At the r²SCAN level, AlB₂N₂P (I-4m2, No. 119) (at 10 GPa) shows a unit cell dimension a of 2.938 angstrom, a c-axis lattice parameter of 12.47 angstrom, a theoretical density of 3.320 g/cm3, a mean nearest-neighbour distance of 1.747 angstrom, a distance from phosphorus to the closest atom in its first coordination shell of 1.883 angstrom and a distance from P to its farthest first-shell neighbor of 1.883 angstrom.

According to r²SCAN, Cd3Sn2Se4Te (R3m) has a density of electronic states g(E) within roughly 0.2 eV on either side of the Fermi level of 0.083 states/eV per atom.

According to r²SCAN, Mg2Pt (C2/c) has a density of electronic states g(E) within roughly 0.2 eV on either side of the Fermi level of 0.266 states/eV per atom, an unscreened plasma energy averaged over polarisation directions of 5.348 eV and a product of resistivity and electron mean free path, averaged over directions of 15.18 10⁻¹⁶ Ω m².

At the DD-RSH-CAM level, MgSiO3 (R32) (at 8 GPa) shows a calculated direct band gap of 9.886 eV. In the lab, MgSiO3 (enstatite, Pbca) at ambient pressure shows a band gap of 8.8 eV (300 K, normal-incidence specular reflectance).